HSE06 predicts that the point defect Cl_N in AlN (charge +1, spin 1/2, about Cs symmetry, nucleus: Al with 3 N at 1.85 to 1.87 Å, 1 Cl at 2.46 Å and 2 Al at 2.59 to 2.60 Å, with the most spin) has an e²qQ/h of ²⁷Al of 10.8 MHz, an asymmetry of the EFG tensor of 0.32, a site spin magnetisation (Voronoi-cell integration) of 0.313 electrons, a net s-electron spin within the atom's projector augmented-wave sphere of 0.031 electrons, a spin-up minus spin-down p occupation in the atom's PAW sphere of 0.082 electrons and a d contribution to the site's PAW-sphere spin magnetisation of 0.025 electrons. LDA on r2SCAN+rVV10 geometries gives a vacancy of Pb paired with a vacancy of O at the 180° domain wall on (100) in tetragonal PbTiO3 (with a and b clamped to SrTiO3, charge 0, defect at (0, 0, 0) and (-0.5, 0, -0.5) of the non-polar parent's cell, one defect per 65 Å² of wall) (remark: not checked against measurements) an E_bind (defect–wall, positive when attractive) of 0.285 eV and an absolute difference in defect energy between the two domains of 0.469 eV. ωB97M-V//ωB97X-D3(BJ) predicts that the gas-phase dissociation GaH(OiPr) → Ga(OiPr) + H (remark: not checked against measurements) has a bond strength (BDE, 0 K) of 0.99 eV. transition-state theory on r2SCAN+rVV10 with PBEsol's prefactor predicts that a single Rh adatom on Rh(111) with Si in a quarter of its top layer (remark: not checked against measurements; the slab's magnetism may be an artefact; the added element's arrangement is assumed) has a hop frequency per pathway in the easiest direction at 25 °C of 2.8e-06 s⁻¹, a hop frequency per pathway in the easiest direction at 100 °C of 0.012 s⁻¹, a hop frequency per pathway in the easiest direction at 250 °C of 160 s⁻¹ and a hop frequency per pathway in the easiest direction at 400 °C of 31000 s⁻¹. PBEsol (partly with r2SCAN force constants) + T-matrix and Boltzmann transport predicts that the point defect Ca_In in InP (net charge -1 per defect, number density 1 x 10^20/cm^3, scattering by free charge carriers excluded) (remark: the same calculation in r2SCAN missed its lab check on dopants that give free carriers; the defect's scattering is probably a little low) has an avg. phonon-defect scattering rate (ΔIFC only, f = 0.5 THz) of 0.23 ns⁻¹, an avg. phonon-defect scattering rate (ΔIFC only, f = 1 THz) of 12 ns⁻¹, an avg. phonon-defect scattering rate (ΔIFC only, f = 1.5 THz) of 93 ns⁻¹, an avg. phonon-defect scattering rate (ΔIFC only, f = 2 THz) of 45 ns⁻¹ and an avg. phonon-defect scattering rate (ΔIFC only, f = 3 THz) of 2.6 ns⁻¹. r2SCAN predicts that an O atom (bonded to 4 In; 2.54 Å from the defect) at interstitial H (charge +1; as a hydroxyl; nearest metals Ga at 2.4 Å, In at 2.6 Å, In at 2.7 Å, In at 2.9 Å and In at 3.0 Å) in a-InGaZnO (In:Ga:Zn = 1:2:1) (remark: not checked against measurements; a learned potential made the glass; without the cell's charged background, about 0.2 eV higher per unit of positive charge; with the core hole its sign may differ) has an initial-state contribution to the O 1s binding energy shift from the average over O atoms in the defect-free film of -0.08 eV and an initial-state O 1s core-level binding energy shift relative to the same atom in the defect-free structure of -0.05 eV. ωB97M-V//PBE0-D3(BJ) predicts that the gas-phase reaction InMe2(NHEt) → InMe2 + NHEt (remark: not checked against measurements) has a ΔH_diss(298 K) of the bond of 290.6 kJ/mol, a reaction Gibbs energy, Δ_rG, at T = 298 K and p = 1 bar of 239 kJ/mol, a reaction Gibbs energy, Δ_rG, at T = 500 K and p = 1 bar of 201 kJ/mol and a reaction Gibbs energy, Δ_rG, at T = 700 K and p = 1 bar of 164 kJ/mol. scalar-relativistic ωB97M-V predicts that an isolated pair of neutral Ne and Xe atoms (lowest electronic state found, head-on collision, by centre-of-mass energy) (remark: the same calculation in r2SCAN missed its lab check on noble gases' repulsion below 80 eV) has a minimum interatomic separation R_min in a collision at 1000 eV of 0.509 Å and a minimum interatomic separation R_min in a collision at 3000 eV of 0.3377 Å. ωB97M-V//ωB97X-D3(BJ) predicts that the gas-phase dissociation ZrCp(OH)3⁺ → Zr(OH)3⁺ + Cp (remark: not checked against measurements) has a 0 K dissociation energy of 2.06 eV. harmonic transition-state theory on RPBE//rev-vdW-DF2 gives *CH₃ → *CH₂ + *H on t-WSi₂(112) (tetragonal phase, Si-terminated) (remark: the surface itself rearranges) a decadic logarithm of the forward rate coefficient in s⁻¹ at 200 °C of -5.4, a decadic logarithm of the forward rate coefficient in s⁻¹ at 300 °C of -2.3, a decadic logarithm of the forward rate coefficient in s⁻¹ at 400 °C of -0.1 and a log10 of the backward rate constant in site⁻¹ s⁻¹ at 300 °C and unit coverages of 2.9. LAK on r2SCAN geometries predicts that an O atom (bonded to 1 In, 1 Ga and 1 Zn; 3.29 Å from the defect) at an O vacancy holding two H (charge 0; as two H on metals; the missing O was bonded to 2 In and 1 Zn; nearest metals In at 2.0 Å, Zn at 2.1 Å, In at 2.1 Å, Zn at 3.6 Å and Zn at 3.6 Å) in low-density amorphous InGaZnO₄ (5.53 g/cm³) (remark: such values missed their lab check; a learned potential made the glass) has a nuclear quadrupole coupling constant C_Q of ¹⁷O of 4.98 MHz. transition-state theory on optB88-vdW//r2SCAN+rVV10 predicts that HfI4 adsorbed on a full inhibitor layer of acetylacetone (enol) (bound by Hacac + OH* → C5H7O2* + H2O; 3.3 per nm²), less one molecule per cell, on amorphous HfO₂ film surface with an areal OH density of 6.7/nm² (surface cell area 1.19 nm², p = 10 Pa) (remark: not checked against measurements; one patch of a glass that a learned potential made; with estimated vibrations) has a log₁₀ of the equilibrium fractional surface coverage of the undissociated molecule at 250 °C, reactions excluded of -1.9. HSE06 gives Al interstitial migration in β-Ga₂O₃ in C2/m, no. 12 (path: the lowest for long-range travel along one line, charge +3) (remark: a rival form or path lies close; not checked against measurements) a ΔV_m (> 0 if the migration barrier rises under compression) of -0.2 Å³, a dE_m/dε for in-plane biaxial strain, (001) plane (ε > 0 in tension) of -27 meV/% and a strain coefficient of the migration energy under uniaxial tension along [100] of 33 meV/%. r2SCAN-D4//ωB97X-D3(BJ) gives the bimolecular gas-phase exchange TiBr₄ + Al(CH₃)₃ → Ti(CH₃)Br₃ + Al(CH₃)₂Br (remark: not checked against measurements) a 298 K reaction enthalpy of -6.4 kJ/mol. RPA@PBEsol//r2SCAN+rVV10 predicts that the reaction HCl(g) → HCl(surface, split or whole) on α-quartz SiO₂(0001) with initially 9.7 Q2 silanols (OH groups) per nm², after 0.7 HCl per nm² have adsorbed (1.44 nm² supercell) (remark: not checked against measurements) has a coverage-averaged reaction energy, 0 → this coverage of -0.12 eV. r2SCAN gives an O atom (bonded to 1 In, 1 Ga and 1 Zn; 2.97 Å from the defect) at interstitial H (charge -1; as a hydroxyl; nearest metals Zn at 2.5 Å, Zn at 2.5 Å, Zn at 2.6 Å, Ga at 2.7 Å and In at 2.8 Å) in a-InGaZnO (In:Ga:Zn = 1:1:2) (remark: not checked against measurements; a learned potential made the glass; metals trap two of the electrons, and in HSE06 such forms are almost never as stable as charge +1; includes a lasting rearrangement of the glass; without the cell's charged background, about 0.2 eV higher per unit of positive charge; with the core hole its sign may differ) an initial-state contribution to the O 1s binding energy shift from the average over O atoms in the defect-free film of -0.16 eV and an initial-state O 1s core-level binding energy shift relative to the same atom in the defect-free structure of -0.20 eV.